Computed values

crystal & symmetry & case & method & remark & result \\
\hline
polar Pca2₁ phase of HfO$_{2}$ with 6.25 cat.% Sc and 6.25 cat.% V & - & stress-free, one quasi-random Hf28Sc2V2O64 cell & r2SCAN+rVV10 & not checked against measurements & mean optical permittivity 4.99 \\
amorphous In-Ga-Zn oxide (In:Ga:Zn = 1:3:6) & - & Zn atom (bonded to 4 O at 1.89 to 2.10 Å) (the lower in coupling of 2 such), defect-free, quenched sample 8 & r²SCAN & such values missed their lab check; a learned potential made the glass & quadrupole coupling C_Q of ⁶⁷Zn -18.9 MHz; field-gradient asymmetry η 0.64 \\
the first transition state in the aqueous cleavage of the Hf-O bond of HfF3-OHf(OH)3 (a cluster model of HfO2) by F⁻ & - & 3 further explicit waters, etchant at 1 mol/L, a path on which the metal first binds the new group; at this point: Hf-F forms & B3LYP-D4/C-PCM & - & Hf-O distance (bond to the leaving group) 2.123 Å; magnitude of the imaginary frequency 92 cm-1; Hf-F distance (forming bond) 3.420 Å; angle between the forming bond and the bond to the leaving group 74 degrees \\
GaAlAs$_{2}$ (space group P-4m2) in which Si replaces 1.56% of the As atoms (3.4×10²⁰ cm⁻³) & - & ordered alloy, periodic array of neutral dopants, at the undoped r2SCAN lattice, no spin-orbit coupling & TASK on r2SCAN geometries & the same calculation in HSE06 missed its lab check & optical effective mass (undoped host with as many holes in rigid bands) 0.464 m_e; unscreened plasma energy (undoped host with as many holes in rigid bands) 1.01 eV \\
reaction AlH(CH$_{3}$)$_{2}$* → AlH(CH$_{3}$)* + CH$_{3}$* on Al/Cu-terminated θ-CuAl$_{2}$(101) & - & - & rev-vdW-DF2 & this method puts whole depositions too far uphill & reaction energy (each species adsorbed separately) -0.05 eV \\
atomic C adsorbed on Rh(100) & - & - & optB88-vdW//rev-vdW-DF2 & the same calculation in rev-vdW-DF2 missed its lab check & formation energy (against CH4(g) and H2(g)) 0.75 eV \\
YF$_{3}$(010) with an extra YF$_{3}$ formula unit & - & reaction Y* + 3 F* + 2 Sn(acac)2(g) → YF(acac)2(g) + 2 SnF(acac)(g) at the added Y atom (originally bonded to 6 F), 1.66 nm² cell & ωB97M-V//r2SCAN+rVV10 & r2SCAN+rVV10 missed its lab check on which materials etch & overall reaction energy per atom removed 1.76 eV \\
N vacancy with added F near the interface of Si$_{3}$N$_{4}$ on the polar faces of GaN & - & 1.4 Å into the GaN from interface 1, the Ga face, (0001), of GaN against Si3N4 & r²SCAN & one site in one model; not checked against measurements & passivation reaction energy (negative if exothermic) exchanging atoms with F2 molecules (Fermi level at mid-gap of GaN) -4.23 eV; passivation reaction energy (negative if exothermic) from HF, releasing 1/2 H2 (Fermi level at mid-gap of GaN) -1.42 eV \\
hydroxylated hexagonal La2O3(0001), with 10.0 OH per nm² & - & surface O atom (bonded to 2 La, and to Zr of the adsorbate; 0.2 Å below the adsorbate-free surface's top heavy atom) beside the adsorbed product of the step O-Zr(NMe2)3* + H2O → O-Zr(NMe2)2(OH)* + HNMe2 (earlier: Zr(NMe2)4 binds at O-H and loses NMe2 as HNMe2), coverage 0.83 per nm² & r2SCAN+rVV10 & one of several forms of this termination; the surface is metastable, as it has a lower form; the product may have lower forms & shortest bond length O-La 2.40 Å; longest bond length O-La 2.42 Å; bond length O-Zr (to the adsorbate) 1.99 Å \\
wurtzite GaN & P6$_{3}$mc & pair made of a Be-for-Ga substitution and a F-for-N substitution (BeGa–FN), net spin 1 μB at charge 0 and 0 μB at charge -1 & HSE06 + one-dimensional multiphonon theory & one charge is never the lowest (negative U); such values missed their lab check badly, and real capture can be far faster & direct multiphonon capture cross-section at 300 K (electron capture at charge 0) 1.7e-14 cm²; direct multiphonon capture cross-section at 150 K (electron capture at charge 0) 7.4e-15 cm²; direct multiphonon capture cross-section at 450 K (electron capture at charge 0) 2.3e-14 cm²; direct multiphonon capture coefficient at 300 K (electron capture at charge 0) 4.4e-07 cm³/s; activation energy of the capture cross-section near 300 K (electron capture at charge 0) 0.02 eV \\
diamond cubic Si & - & pair made of Au at a substitutional site and interstitial vanadium, charge +1, spin 1/2, about C2v symmetry, nucleus: V with 9 Si at 2.43 to 2.77 Å and 1 Au at 2.75 Å, part of the defect and with the most spin & DD-PBE0 on HSE06 geometries & transition-metal guests' couplings missed their lab check; the ground state is unsure; may be spin-contaminated; the orbital term is left out, and may be large & isotropic ⁵¹V hyperfine coupling a -137 MHz; axial ⁵¹V hyperfine coupling b (A∥ = a + 2b) 28.8 MHz \\
Si0.5Ge0.5(100), with OH on each dimer's Si and H on its Ge, on alternate sides of the row & - & surface Si atom (bonded to O and 2 Si, and to F of the adsorbate; 1.5 Å below the adsorbate-free surface's top heavy atom) beside reacted NF3 (split into F2N (on Ge) and F (on Si)), coverage 0.82 per nm² & r2SCAN+rVV10 & one random arrangement of the alloy; other products may be lower & bond length Si-O 1.64 Å; shortest bond length Si-Si 2.34 Å; longest bond length Si-Si 2.35 Å; bond length Si-F (to the adsorbate) 1.61 Å \\
wurtzite GaN containing 33.3 at.% lutetium relative to total cations & - & (0001) film at +2% biaxial strain, one quasi-random Ga32Lu16N48 cell, uniform polarization reversal through the layered hexagonal structure & HSE06 on r2SCAN+rVV10 geometries & - & computed band gap (at the transition state) 2.47 eV \\
α-cristobalite SiO2(101) with 4.9 single silanols per nm² & - & reaction O-Al(iBu)2* → O-AlH(iBu)* + Me2C=CH2 (β-hydride elimination; following O-H* + Al(iBu)3 → O-Al(iBu)2* + isobutane; the grafted Al is bonded to one O and one OH of the surface), 1.63 nm² cell & transition-state theory on r2SCAN+rVV10 & not checked against measurements; a higher saddle may lie on the way; the products lie above the transition state & log10 of the rate constant of crossing the barrier in s⁻¹ (100 °C) -7.9; log10 of the rate constant of crossing the barrier in s⁻¹ (200 °C) -3.4; log10 of the rate constant of crossing the barrier in s⁻¹ (300 °C) -0.4; log10 of the rate constant of crossing the barrier in s⁻¹ (400 °C) 1.7 \\
substitutional silicon defect (Si_C) near the SiO$_{2}$-on-SiC interface (4H polytype, (11$\bar{2}$0) plane) & - & 2.0 Å into the 4H-SiC from interface 1, at a site bonded to 4 Si & HSE06 & one site in one model; shallow levels aren't counted; includes a wider rearrangement of the stack & stable charge with the Fermi level at the VBM of 4H-SiC 2 e; stable charge with the Fermi level at the CBM of 4H-SiC 0.00 e \\
sapphire (Al$_{2}$O$_{3}$) & - & pair made of a Hf-for-Al substitution and a Hf-for-Al substitution (HfAl–HfAl), in its lowest form at each charge & HSE06 & the spin is unsure; not checked against measurements & transition level above valence band (0/-1) 7.03 eV; pressure coefficient of the transition level's height above the valence band (0/-1) 13 meV/GPa; pressure coefficient of the transition level's depth below the conduction band (0/-1) 38 meV/GPa \\
monoclinic HfO$_{2}$ & P2$_{1}$/c & pair made of a Si-for-Hf substitution and a Ta-for-Hf substitution (SiHf–TaHf), in its lowest form at each charge & HSE06 & the supercell may bias an open shell's anisotropy; a charge isn't stable at this strain; not checked against measurements & change in formation energy at +2% biaxial strain in the (001) plane (charge 0) 131 meV \\
Cu$_{2}$Al$_{3}$ & P$\bar{3}$m1 & O at a vacancy of Cu near Cu on Al's site, replacing one 2d Al atom & r²SCAN & - & relaxation volume (180-site supercell) -3.5 Å³; distance from the defect atom to the nearest Al atom 1.78 Å \\
aqueous cleavage of the Si-O bond of Si(OH)2-O in the ring Si(OH)2O(SiH2O)2 (a cluster model of strained SiO2) by OH⁻ with N(CH3)4⁺ & - & 3 further explicit waters, etchant at 1 mol/L, its parts already together, associative path & B3LYP-D4/C-PCM & this method missed its lab check & Gibbs energy rise at 25 °C (between the two points that set ωB97M-V's barrier) 71.7 kJ/mol \\
clean (111) surface of platinum & - & band of the symmetric Ru-O stretch of O bonded to Pt and Ru (one mode per cell) at the reacting site after the step RuO4 → RuO3* + O*, 1.1 nm² cell & PBEsol & the product may have lower forms & mean length of the stretching bonds 1.779 Å \\
interstitial H near the interface of amorphous Al2O3 on amorphous Si3N4 & - & 4.6 Å into the amorphous Al2O3 from interface 1, bonded to 1 O at charge +1, bonded to 1 Al at charge -1 & HISS & one site in one model; its depth differs with its charge; the same calculation in HSE06 missed its lab check & transition level above valence band of amorphous Si3N4 (+1/-1) 1.72 eV \\
cristobalite-like GeSe$_{2}$ & I$\bar{4}$2d & Li-for-Ge substitution (LiGe) & HSE06 & the host's gap may be too narrow & transition level above valence band (+3/+1) 0.33 eV; transition level below conduction band (+3/+1) 2.12 eV \\
CH$_{3}$OH(ads) → CH$_{3}$O(ads) + H(ads) on Mo(110) at a N(CH$_{3}$)$_{2}$ precoverage of 4.5 nm⁻² & - & 1.12 nm² cell & harmonic transition-state theory on RPBE//rev-vdW-DF2 & the layer rearranges into a higher form than its reference, and a lower one may exist; any barrier to entering the layer is left out & log10 of the reaction probability per collision from the gas (300 °C, if the layer doesn't block it) -12.1 \\
Ti$_{2}$AlC & P6$_{3}$/mmc & N bound to the Ti vacancy & r2SCAN+rVV10 on rescaled r2SCAN geometries & not checked against measurements; the lone vacancy reconstructs, with one Al atom moved from its own site to a site of Ti & log10 of the vacancies per host atom needed to trap half of the N (100 °C) -3.5; log10 of the vacancies per host atom needed to trap half of the N (400 °C) -2.5; log10 of the vacancies per host atom needed to trap half of the N (800 °C) -2.0 \\